Calculated properties

Task: estimate the LAK ΔSCF on r2SCAN geometries result for a Zr atom (bonded to 5 O at 1.94 to 2.32 Å; 3.4 Å into the amorphous ZrO2 from the electrode's outer plane) in a stack of amorphous ZrO$_2$ capacitor with TiN(001) electrodes and 5.2 excess O atoms per nm² (remark: atoms' shifts narrowly missed their lab check; one small model of the interface; a final state screened by an electron from the metal, up to 1 eV under the poorly screened one; the oxide's binding energies are probably too high).
Answer: Zr 3d core-level shift relative to the free ZrF$_4$ molecule (solid BE from E$_F$, molecular BE from E$_{vac}$) -9.08 eV